Computed values

reaction H₂* + O* → OH* + H* on Ru(0001) precovered with 11.8 O per nm², periodic surface cell of 1.02 square nanometres by RPBE//rev-vdW-DF2 => reverse Ea relative to isolated adsorbed products 1.68 eV
splitting of HCOOH* into HCO* and OH* on the (110) face of molybdenum with preadsorbed oxygen at 10.7 × 10¹⁴ cm⁻², periodic surface cell of 1.12 square nanometres by r²SCAN+rVV10//rev-vdW-DF2 (remark: the same calculation in rev-vdW-DF2 missed its lab check on clean surfaces' barriers; the layer has a lower arrangement that the search missed; the barrier may be far too high, as the path may not begin at the reactant's lowest pose; counts from the reactant's rearranged layer; the top may be too high, as its layer is in a higher form than the reactant's) => reverse Ea relative to isolated adsorbed products 2.53 eV, ΔΔE_TS (covered − clean, each vs. gas phase) 1.14 eV
splitting of adsorbed CN into adsorbed carbon and nitrogen atoms on the rhodium (111) surface already carrying 4.0 carbon atoms per square nanometer, periodic surface cell of 1.01 square nanometres by r²SCAN+rVV10//rev-vdW-DF2 (remark: the same calculation in rev-vdW-DF2 missed its lab check on clean surfaces' barriers; the slab's lower magnetic state isn't used) => reverse Ea relative to isolated adsorbed products 1.68 eV, ΔΔE_TS (covered − clean, each vs. gas phase) 0.91 eV
decomposition of adsorbed IrF to Ir and F adatoms on Ir(111) precovered with 16.5 × 10¹⁴ Si atoms/cm², periodic surface cell of 1.03 square nanometres by r²SCAN+rVV10//rev-vdW-DF2 (remark: the same calculation in rev-vdW-DF2 missed its lab check on clean surfaces' barriers; the surface itself rearranges; the layer has a lower arrangement that the search missed; the barrier may be far too high, as the path may not begin at the reactant's lowest pose; counts from the reactant's rearranged layer; the top may be too high, as its layer is in a higher form than the reactant's; the layer is metastable) => reverse Ea relative to isolated adsorbed products 2.14 eV